Simulation summary

crystal, space group, system, method, remark, result
OH-terminated α-cristobalite SiO2(101) with 4.9 single Si-OH groups per nm², -, "band of the Si-O stretch of OH bonded to Si (mixed with the motion of the slab's own bonds; the higher in wavenumber of 2 such; one mode per cell) at the reacting site after the step O-H* + SiH3(NiPr2) → O-SiH3* + HNiPr2, 1.6 nm² cell", GGA-PBEsol, not checked against measurements; another conformer than in r2SCAN+rVV10; the product may have lower forms, "integrated IR absorption intensity per cell, polarised along the surface normal 5.4 km/mol"
h-BN, -, "V_N–C_N, at the measured lattice, charge +1, spin 1/2, about Cs symmetry, nucleus: B with 2 N at 1.40 to 1.41 Å, 2.85 Å from the atom with the most spin", HSE, in a test radical the isotropic part was over 25% off the all-electron value, smallest-magnitude principal value of the ¹¹B hyperfine tensor -2.30 MHz; ¹¹B principal hyperfine component A2 (intermediate in magnitude) -3.93 MHz; largest-magnitude principal value of the ¹¹B hyperfine tensor -4.36 MHz; core-polarization correction to the ¹¹B Fermi-contact hyperfine coupling 0.14 MHz
beta-Ga2O3, -, "Fe_Ga–Al_Ga, charge +1, spin 2, on the Ga site with 6 O at a mean 2.00 Å and the Ga site with 6 O at a mean 2.00 Å, about C1 symmetry, nucleus: Al with 6 O at 1.87 to 1.99 Å, part of the defect, 3.07 Å from the atom with the most spin", HSE, the ground state is unsure, quadrupole coupling constant CQ(²⁷Al) 5.27 MHz; ηQ 0.31; spin-up minus spin-down electron count in the atom's Voronoi cell 0.003 electrons; s contribution to the site's PAW-sphere spin magnetisation 0.001 electrons; PAW-sphere p spin population of the atom 0.001 electrons
TiB2, "P6/mmm, #191", "vacancy-assisted manganese migration, on Ti's site, paired with a vacancy of Ti, rich limits set by the pure elements or spontaneous vacancies, ignoring other compounds", optB86b-vdW on r2SCAN geometries, the same calculation in r2SCAN missed its lab check; may not be converged with the cell's size; diffusion in real samples may be far faster, diffusion activation energy at the equilibrium vacancy concentration under Ti-rich conditions 10.45 eV; diffusion activation energy at the equilibrium vacancy concentration under B-rich conditions 7.16 eV
a Ga vacancy near the interface of SiO2 on the polar faces of GaN, -, "3.9 Å into the GaN from interface 2, the N face, (000-1), of GaN against SiO2, at a site bonded to 4 N", r²SCAN, one site in one model; the defect moves or rebonds away from this site; not converged with the cell's size; an unsure charge correction; the same calculation in HSE06 missed its lab check, +3/0 CTL relative to the GaN VBM 0.42 eV
Mg-doped antipolar orthorhombic Pbca Hf0.5Zr0.5O2 with 3.12% Mg on the cation sites and 1.56% charge-compensating O vacancies on the O sites, -, "clamped to the polar phase's (001) plane at +3% biaxial strain, in its own lowest orientation, one quasi-random Zr16Hf15MgO63 cell", r2SCAN+rVV10, -, "Q_Bader(Mg), mean 1.77 e; Q_Bader(Hf), mean 2.73 e; Q_Bader(Zr), mean 2.69 e; Q_Bader(O), mean -1.36 e"
AlAs, "F-43m, #216", "in shear on (111) along [-1-12], other stresses relaxed", r²SCAN, past the first instability in r2SCAN, smallest aluminum–arsenic separation at maximum stress between atoms that were neighbours at zero strain 2.39 Å; length of the longest original Al–As bond at the stress maximum 2.61 Å
ZrC, "Fm-3m, #225", Co_C defect, optB86b-vdW on r2SCAN geometries, not checked against measurements, dissolution energy of Co with bulk Co and diamond as reference states 4.45 eV
(100) HfF4, -, "reaction Hf(NH2)* + 3 F* → Hf vacancy + HfF3(NH2)(g) at a top Hf atom (originally bonded to 6 F), 1.52 nm² cell", HSE06-D3(BJ)//r2SCAN+rVV10, not checked against measurements, ΔE_des of the etch product 3.69 eV
an O vacancy with added H near the interface of amorphous ZrO2 on amorphous Al2O3, -, 5.4 Å into the amorphous ZrO2 from interface 1, TASK, one site in one model; the passivant doesn't stay bonded at the defect; includes a wider rearrangement of the stack; the same calculation in HSE06 missed its lab check, (+3/+1) charge transition level above the a-ZrO2 VBM 2.41 eV
Cu(acac)2 adsorbed on Al/Cu-terminated η2-CuAl(001) (axes b < c < a), -, acac: acetylacetonate, rev-vdW-DF2, -, "change in zero-point energy upon adsorption -0.05 eV; sum of net atomic Bader charges over the adsorbate -1.90 e; adsorbate-induced work function change, one adsorbate per 1.48 nm² -0.83 eV; largest harmonic frequency of the adsorbed species 3103 cm^-1"
ZB GaAs, -, "V_As–Zn_Ga, charge -1, spin 1/2, about Cs symmetry, nucleus: As with 4 Ga at 2.45 to 2.49 Å, 2.49 Å from the atom with the most spin", DD-PBE0 on HSE06 geometries, this charge is never the stable one; the isotropic part lacks core polarization, ⁷⁵As isotropic hyperfine coupling constant a_iso 118 MHz; ⁷⁵As dipolar hyperfine coupling A_dip (A∥ = A_iso + 2A_dip) 15.1 MHz